## monoclinic ZrO<sub>2</sub> in P2<sub>1</sub>/c, nitrogen interstitial (N<sub>i</sub>), N↑ − N↓ equivalent to 0 μB at q = +3 and 1 μB at q = +2
HSE06 + one-dimensional multiphonon theory results
remark: the host also self-traps holes; the repulsion is overstated; such values missed their lab check badly, and real capture can be far faster
direct nonradiative multiphonon hole capture cross section at T = 300 K, initial charge state +2: 9.4e-20 cm²
direct nonradiative multiphonon hole capture cross section at T = 150 K, initial charge state +2: 4.4e-21 cm²
direct nonradiative multiphonon hole capture cross section at T = 450 K, initial charge state +2: 3.6e-19 cm²
hole capture coefficient C<sub>p</sub> at 300 K by direct multiphonon capture, initial charge state +2: 6e-13 cm³/s
activation energy of the hole capture cross section near 300 K for charge state +2: 0.10 eV

## InGaZnO4 in P2/m, Mg on Zn's site next to a vacancy of In, with its cations ordered, on the In site with 6 O neighbours at a mean 2.19 Å, net spin 2 μB at charge -1 and 1 μB at charge -2
r²SCAN + one-dimensional multiphonon theory with HSE06 coupling results
remark: the same atoms are lower as another defect; from an extrapolated curve; such values missed their lab check badly, and real capture can be far faster
σ<sub>n</sub>(T = 300 K) for direct multiphonon capture of an electron at a defect of charge -1: 1.1e-20 cm²

## GaN, zinc at the gallium position neighboring cadmium at the gallium position (Zn<sub>Ga</sub>–Cd<sub>Ga</sub>), N↑ − N↓ equivalent to 2 μB at q = 0 and 1 μB at q = -1
DD-r²SCAN + one-dimensional multiphonon theory with HSE06 coupling results
remark: from an extrapolated curve; near or past the s-wave limit, so it only shows fast capture; such values missed their lab check badly, and real capture can be far faster
direct nonradiative multiphonon hole capture cross section at T = 300 K, initial charge state -1: 5.4e-14 cm²

## 4H-SiC in P63mc, P on C's site next to P on Si's site, on the hexagonal site of C and the quasi-cubic site of Si, net spin 0 μB at charge +2 and 1 μB at charge +1
DD-r²SCAN + one-dimensional multiphonon theory with HSE06 coupling results
remark: one charge is never the lowest (negative U); the pair isn't bound at some charges; from an extrapolated curve; near or past the s-wave limit, so it only shows fast capture; such values missed their lab check badly, and real capture can be far faster
σ<sub>n</sub>(T = 300 K) for direct multiphonon capture of an electron at a defect of charge +2: 1.2e-13 cm²

## MgO, nitrogen at the oxygen position (N<sub>O</sub>), N↑ − N↓ equivalent to 1 μB at q = +2 and 2 μB at q = +1
DD-r²SCAN + one-dimensional multiphonon theory with HSE06 coupling results
remark: one charge is never the lowest (negative U); one vibration describes it poorly; such values missed their lab check badly, and real capture can be far faster
direct nonradiative multiphonon hole capture cross section at T = 300 K, initial charge state +1: 1.2e-22 cm²

## zinc-blende GaAs in F-43m, Ga on As's site, net spin 0 μB at charge 0 and 1 μB at charge -1
HISS + one-dimensional multiphonon theory with HSE06 coupling results
remark: the spin is unsure; from an extrapolated curve; such values missed their lab check badly, and real capture can be far faster
σ<sub>n</sub>(T = 300 K) for direct multiphonon capture of an electron at a defect of charge 0: 6.2e-18 cm²

## monoclinic HfO2 in P21/c, N on O's site next to N on O's site, on the O site with 3 Hf neighbours at a mean 2.08 Å and the O site with 3 Hf neighbours at a mean 2.08 Å, net spin 0 μB at charge 0 and 1 μB at charge -1, in a metastable form at charge -1
DD-r²SCAN + one-dimensional multiphonon theory with HSE06 coupling results
remark: it has rearranged away from the named sites; one charge is never the lowest (negative U); such values missed their lab check badly, and real capture can be far faster
σ<sub>n</sub>(T = 300 K) for direct multiphonon capture of an electron at a defect of charge 0: 2.2e-15 cm²

## hexagonal La<sub>2</sub>O<sub>3</sub>, carbon at the lanthanum position (C<sub>La</sub>), N↑ − N↓ equivalent to 0 μB at q = +1 and 1 μB at q = 0
HISS + one-dimensional multiphonon theory with HSE06 coupling results
remark: one charge is never the lowest (negative U); from an extrapolated curve; such values missed their lab check badly, and real capture can be far faster
σ<sub>n</sub>(T = 300 K) for direct multiphonon capture of an electron at a defect of charge +1: 6.8e-15 cm²

## AlN, osmium at the aluminum position (Os<sub>Al</sub>), N↑ − N↓ equivalent to 1 μB at q = 0 and 2 μB at q = -1
DD-r²SCAN + one-dimensional multiphonon theory with HSE06 coupling results
remark: such values missed their lab check badly, and real capture can be far faster
σ<sub>n</sub>(T = 300 K) for direct multiphonon capture of an electron at a defect of charge 0: 6.4e-23 cm²

## β-Ga<sub>2</sub>O<sub>3</sub> in C2/m, gallium vacancy neighboring sulfur at the oxygen position (V<sub>Ga</sub>–S<sub>O</sub>), on an Ga site with 4 O neighbours (mean 1.84 Å) and an O site with 4 Ga neighbours (mean 2.01 Å), total moment 1 μB at q = +2 and 0 μB at q = +1, metastable geometry at q = +2 and +1
HSE06 + one-dimensional multiphonon theory results
remark: it has rearranged away from the named sites; one charge is never the lowest (negative U); the same atoms are lower as another defect; from an extrapolated curve; other routes probably dominate; such values missed their lab check badly, and real capture can be far faster
σ<sub>n</sub>(T = 300 K) for direct multiphonon capture of an electron at a defect of charge +2: 2.2e-16 cm²
σ<sub>n</sub>(T = 150 K) for direct multiphonon capture of an electron at a defect of charge +2: 7.4e-17 cm²
σ<sub>n</sub>(T = 450 K) for direct multiphonon capture of an electron at a defect of charge +2: 6.3e-16 cm²
C<sub>n</sub> (300 K, direct multiphonon capture, defect charge q = +2 before capture): 4.9e-09 cm³/s
activation energy of the electron capture cross-section near 300 K, charge state +2: 0.06 eV

## alpha-Al<sub>2</sub>O<sub>3</sub>, oxygen vacancy neighboring germanium at the aluminum position (V<sub>O</sub>–Ge<sub>Al</sub>), N↑ − N↓ equivalent to 0 μB at q = -1 and 1 μB at q = -2
HSE06 + one-dimensional multiphonon theory results
remark: the carrier changes its orbital on the way; one vibration describes it poorly; such values missed their lab check badly, and real capture can be far faster
σ<sub>n</sub>(T = 300 K) for direct multiphonon capture of an electron at a defect of charge -1: 2.2e-18 cm²
σ<sub>n</sub>(T = 150 K) for direct multiphonon capture of an electron at a defect of charge -1: 1.9e-19 cm²
σ<sub>n</sub>(T = 450 K) for direct multiphonon capture of an electron at a defect of charge -1: 6.7e-18 cm²
C<sub>n</sub> (300 K, direct multiphonon capture, defect charge q = -1 before capture): 4.1e-11 cm³/s
activation energy of the electron capture cross-section near 300 K, charge state -1: 0.08 eV